r²SCAN+rVV10 + harmonic transition-state theory on rescaled r²SCAN geometries and vibrations predicts that P migration by the interstitial mechanism in Ni2Al3 in P-3m1 (at rest P takes a site of Al and pushes that atom out, in the slowest direction, along [001]) (remark: not checked against measurements; one saddle of the network is mostly a move of host atoms, with an assumed prefactor; most of the impurity would be trapped at vacancies, so a measured diffusivity would be lower) has a log10 of the diffusion coefficient in m²/s at 100 °C of -43.7, a log10 of the diffusion coefficient in m²/s at 400 °C of -26.6, a log10 of the diffusion coefficient in m²/s at 800 °C of -18.7, a diffusion activation energy Q (from the slope of the Arrhenius plot at 400 °C) of 2.83 eV and a log₁₀[D₀/(m² s⁻¹)] at 400 °C of -5.4.
r²SCAN+rVV10 + harmonic transition-state theory on rescaled r²SCAN geometries and vibrations predicts that He diffusing interstitially in hexagonal tungsten monocarbide (WC) in No. 187 (slowest diffusion direction, parallel to the (001) plane) (remark: not checked against measurements) has a log10 of the diffusion coefficient in m²/s at 100 °C of -34.2, a log10 of the diffusion coefficient in m²/s at 400 °C of -21.8, a log10 of the diffusion coefficient in m²/s at 800 °C of -16.0, a diffusion activation energy Q (from the slope of the Arrhenius plot at 400 °C) of 2.06 eV and a log₁₀[D₀/(m² s⁻¹)] at 400 °C of -6.4.
PBEsol + harmonic transition-state theory on rescaled r²SCAN geometries and vibrations predicts that P diffusing interstitially in orthorhombic iridium monosilicide (IrSi) in No. 62 (P on the Si site with that atom kicked out in the ground state, along the fastest diffusion direction, [010]) (remark: not checked against measurements; the lowest interstitial has a host atom off its site, which may take a high barrier to reach; in the undisturbed crystal it would dissolve less, bind to vacancies more strongly and perhaps move faster; one saddle of the network is mostly a move of host atoms, with an assumed prefactor; one hop wasn't confirmed by a DFT saddle, so a barrier may be higher; most of the impurity would be trapped at vacancies, so a measured diffusivity would be lower) has a log10 of the diffusion coefficient in m²/s at 100 °C of -22.0, a log10 of the diffusion coefficient in m²/s at 400 °C of -15.4, a log10 of the diffusion coefficient in m²/s at 800 °C of -12.5, a diffusion activation energy Q (from the slope of the Arrhenius plot at 400 °C) of 1.08 eV and a log₁₀[D₀/(m² s⁻¹)] at 400 °C of -7.4.
r²SCAN + harmonic transition-state theory gives B migration by the interstitial mechanism in NiSi in Pnma (in the slowest direction, along [001]) (remark: not checked against measurements; the barrier for three-dimensional diffusion is at rougher settings; one hop wasn't confirmed by a DFT saddle, so a barrier may be higher; most of the impurity would be trapped at vacancies, so a measured diffusivity would be lower) a log10 of the diffusion coefficient in m²/s at 100 °C of -20.8, a log10 of the diffusion coefficient in m²/s at 400 °C of -14.3, a log10 of the diffusion coefficient in m²/s at 800 °C of -11.3, a diffusion activation energy Q (from the slope of the Arrhenius plot at 400 °C) of 1.08 eV and a log₁₀[D₀/(m² s⁻¹)] at 400 °C of -6.2.
r²SCAN+rVV10 + harmonic transition-state theory on rescaled r²SCAN geometries and vibrations gives P migration by the interstitial mechanism in ZrSi2 in Cmcm (at rest P takes a site of Si and pushes that atom out, in the fastest direction, along [100]) (remark: not checked against measurements; one saddle of the network is mostly a move of host atoms, with an assumed prefactor; a lower path may have been missed; most of the impurity would be trapped at vacancies, so a measured diffusivity would be lower) a log10 of the diffusion coefficient in m²/s at 100 °C of -21.2, a log10 of the diffusion coefficient in m²/s at 400 °C of -14.8, a log10 of the diffusion coefficient in m²/s at 800 °C of -11.9, a diffusion activation energy Q (from the slope of the Arrhenius plot at 400 °C) of 1.06 eV and a log₁₀[D₀/(m² s⁻¹)] at 400 °C of -6.9.
r²SCAN + harmonic transition-state theory predicts that B diffusing interstitially in hexagonal hafnium metal (Hf) in No. 194 (easiest diffusion direction, lying in (001)) (remark: this method missed its lab check on diffusivities) has a log10 of the diffusion coefficient in m²/s at 100 °C of -34.6, a log10 of the diffusion coefficient in m²/s at 400 °C of -21.7, a log10 of the diffusion coefficient in m²/s at 800 °C of -15.7, a diffusion activation energy Q (from the slope of the Arrhenius plot at 400 °C) of 2.15 eV and a log₁₀[D₀/(m² s⁻¹)] at 400 °C of -5.6.
PBEsol + harmonic transition-state theory on rescaled RPBE geometries and vibrations gives He diffusing interstitially in hexagonal cobalt metal (Co) in No. 194 (ferromagnetic, in the fastest direction, along [001]) (remark: not checked against measurements; rough, as the barrier is comparable to kT; most of the impurity would be trapped at vacancies, so a measured diffusivity would be lower) a log10 of the diffusion coefficient in m²/s at 100 °C of -7.2, a log10 of the diffusion coefficient in m²/s at 400 °C of -7.1, a log10 of the diffusion coefficient in m²/s at 800 °C of -7.1, a diffusion activation energy Q (from the slope of the Arrhenius plot at 400 °C) of 0.01 eV and a log₁₀[D₀/(m² s⁻¹)] at 400 °C of -7.0.
PBEsol + harmonic transition-state theory on rescaled r²SCAN geometries and vibrations predicts that N diffusing interstitially in hexagonal pentatitanium trisilicide (Ti5Si3) in No. 193 (slowest diffusion direction, parallel to the (001) plane) (remark: not checked against measurements) has a log10 of the diffusion coefficient in m²/s at 100 °C of -65.1, a log10 of the diffusion coefficient in m²/s at 400 °C of -38.5, a log10 of the diffusion coefficient in m²/s at 800 °C of -26.1, a diffusion activation energy Q (from the slope of the Arrhenius plot at 400 °C) of 4.42 eV and a log₁₀[D₀/(m² s⁻¹)] at 400 °C of -5.4.
RPBE + harmonic transition-state theory on rescaled r²SCAN geometries and vibrations gives C diffusing interstitially in hexagonal tantalum disilicide (TaSi2) in No. 180 (slowest diffusion direction, parallel to the (001) plane) (remark: not checked against measurements; most of the impurity would be trapped at vacancies, so a measured diffusivity would be lower) a log10 of the diffusion coefficient in m²/s at 100 °C of -15.3, a log10 of the diffusion coefficient in m²/s at 400 °C of -11.3, a log10 of the diffusion coefficient in m²/s at 800 °C of -9.3, a diffusion activation energy Q (from the slope of the Arrhenius plot at 400 °C) of 0.69 eV and a log₁₀[D₀/(m² s⁻¹)] at 400 °C of -6.1.
PBEsol + harmonic transition-state theory on rescaled r²SCAN geometries and vibrations gives Br migration by the interstitial mechanism in W in Pm-3n (remark: not checked against measurements; the small cell strains the saddle, raising its energy; most of the impurity would be trapped at vacancies, so a measured diffusivity would be lower) a log10 of the diffusion coefficient in m²/s at 100 °C of -17.0, a log10 of the diffusion coefficient in m²/s at 400 °C of -12.2, a log10 of the diffusion coefficient in m²/s at 800 °C of -9.9, a diffusion activation energy Q (from the slope of the Arrhenius plot at 400 °C) of 0.80 eV and a log₁₀[D₀/(m² s⁻¹)] at 400 °C of -6.1.
r²SCAN + harmonic transition-state theory gives an added hydrogen atom in amorphous Ru72B28 (neglecting quantum-mechanical tunneling, mean for the set of cells) (remark: this method missed its lab check on diffusion barriers; for H in metallic glasses such barriers are mostly above the measured ones; a learned potential made the glass; may be off by several orders of magnitude) a log10 of the diffusion coefficient in m²/s at 25 °C of -19.3, a log10 of the diffusion coefficient in m²/s at 100 °C of -16.7 and a log10 of the diffusion coefficient in m²/s at 400 °C of -12.3.
r²SCAN + harmonic transition-state theory predicts that P diffusing interstitially in tetragonal ruthenia (RuO2) in No. 136 (slowest direction, parallel to [001]) (remark: not checked against measurements; run without spin, though r2SCAN would give the crystal moments; one saddle of the network is mostly a move of host atoms, with an assumed prefactor; a lower path may have been missed; most of the impurity would be trapped at vacancies, so a measured diffusivity would be lower) has a log10 of the diffusion coefficient in m²/s at 100 °C of -31.1, a log10 of the diffusion coefficient in m²/s at 400 °C of -20.5, a log10 of the diffusion coefficient in m²/s at 800 °C of -15.6, a diffusion activation energy Q (from the slope of the Arrhenius plot at 400 °C) of 1.76 eV and a log₁₀[D₀/(m² s⁻¹)] at 400 °C of -7.3.